We ran PBEsol on hexagonal HfSiC2 in P6_3mc, hexagonal ([11-20] axis strained by +3%, remaining dimensions unchanged) and found that its E_strain is 9.743 meV atom⁻¹ and its uniaxial normal stress (compression negative) is 7.918 GPa.
When trigonal Li3LaBi2 in P-3m1, trigonal ((0001)-plane biaxial strain: +2%, cell clamped out of plane) is calculated with RPBE, the E_strain is 5.339 meV atom⁻¹ and the average of the two in-plane principal stresses (tension taken as positive) is 1.599 GPa.
We ran PET-MAD-S 1.6 (machine-learned potential) on tetragonal Sr2AlTaO6 in P4/mmm, tetragonal (uniaxial [100] strain of +0.5%) and found that its E_strain is 0.285 meV atom⁻¹ and its uniaxial normal stress (compression negative) is 1.524 GPa.
When monoclinic ordered Mg0.5Zn0.5Bi2O6 in Pm, monoclinic ((001) biaxial strain, ε = -1.6%) is calculated with PET-OMat-S+D3(BJ) (machine-learned potential), the E_strain is 4.190 meV atom⁻¹ and the average of the two in-plane principal stresses (tension taken as positive) is -3.212 GPa.
We ran PBE on In2AlAs2Sb in Imm2 (-2.4% biaxial strain in the (010) plane) and found that its E_strain is 10.86 meV atom⁻¹ and its average of the two in-plane principal stresses (tension taken as positive) is -2.461 GPa.
When HfTiO4 in C2/m (+3% uniaxial strain along [010]) is calculated with SevenNet-0 (machine-learned potential), the E_strain is 7.758 meV atom⁻¹ and the uniaxial normal stress (compression negative) is 6.392 GPa.
When rhombohedral TiCrC2 in R-3m, rhombohedral ((11-20) biaxial strain, ε = +1.6%) is calculated with SevenNet-l3i5 (machine-learned potential), the E_strain is 6.094 meV atom⁻¹ and the average of the two in-plane principal stresses (tension taken as positive) is 6.524 GPa.
We ran PET-OMat-S (machine-learned potential) on orthorhombic La3Ru4Fe4B6 in Fmm2, orthorhombic (sheared by +1.5% between the [010] and [100] axes) and found that its E_strain is 0.533 meV atom⁻¹ and its stress in shear is 0.844 GPa.
We ran SevenNet-l3i5 (machine-learned potential) on RuCo5 in Amm2 (+1.5% biaxial strain in the (100) plane) and found that its E_strain is 6.132 meV atom⁻¹ and its average of the two in-plane principal stresses (tension taken as positive) is 5.516 GPa.
When wurtzite ZnSe ((0001)-plane biaxial strain: +1.5%, cell clamped out of plane) is calculated with PBE+D3(BJ), the E_strain is 4.552 meV atom⁻¹ and the average of the two in-plane principal stresses (tension taken as positive) is 2.111 GPa.
When NiAgIn in P3m1 (+2% uniaxial strain along [1-100], other dimensions held) is calculated with CHGNet 0.3.0 (machine-learned potential), the E_strain is 2.624 meV atom⁻¹ and the uniaxial normal stress (compression negative) is 2.487 GPa.
We ran PBE on hexagonal SrAuAs in P6_3/mmc, hexagonal ((10-10) biaxial strain, ε = -1.5%) and found that its E_strain is 3.904 meV atom⁻¹ and its average of the two in-plane principal stresses (tension taken as positive) is -1.633 GPa.